Calculations on a-ScTaO4 on 4H-SiC with DFT (r2SCAN) (remark: a learned potential made the glass) yield an insulator mass density ρ of 5.61 g/cm³ and an ε_∞ of the gate dielectric of 3.88.
Calculations on a MnTe (10-10) [P63/mmc]/BaH2 (001) [Pnma] junction with r2SCAN+rVV10 yield a W_sep of 0.924 J m-2, a shortest film–substrate distance of 2.00 Å and an interface dipole of 2.19 eV.